Simulation summary

GaInO$_{3}$ (R32) by GGA-PBEsol → formation energy from the elements -1.8 eV per atom
rock salt indium nitride (Fm$\bar{3}$m) by GGA-PBE → longitudinal wave velocity of the polycrystalline aggregate 5.868 km s⁻¹, v$_{t}$ (polycrystal) 3.390 km s⁻¹, Θ$_{D}$ (elastic) 473.3 K; vs experimental value: InN (P63mc): Debye temperature 674 K (300 K)
InThTe (P4/nmm), on the lattice of ThBiTe by GGA-PBEsol → DOS near E$_{F}$ (about ±0.2 eV) 0.586 states/eV per atom, Hill shear modulus 30.39 GPa, Hill Young's modulus E$_{H}$ 77.08 GPa, C$_{11}$ 89.17 GPa, C$_{12}$ 53.93 GPa, C$_{13}$ 35.76 GPa
NbInSr$_{2}$S$_{6}$ (Pmm2) by GGA-PBE → average electron effective mass 0.75 m₀
Al$_{5}$RuW$_{2}$ (P4/mmm), +2.25% shear strain between [100] and [001] by GGA-PBEsol → calculated band-gap energy 0.0 eV
HfZrCN (P-6m2), -1% biaxial strain in the (0001) plane by GGA-PBE → volume per atom 12 Å^3/atom
InGaAl2O6 (Cm), -3% biaxial strain in the (100) plane by GGA-PBE → calculated band-gap energy 2.8 eV
Sn$_{3}$GeSi$_{2}$N$_{8}$ (Pm), -1.5% biaxial strain in the (001) plane by GGA-PBEsol → E$_{strained}$ − E$_{unstrained}$ 4.307 meV per atom, mean in-plane normal stress in the tension-positive convention -3.325 GPa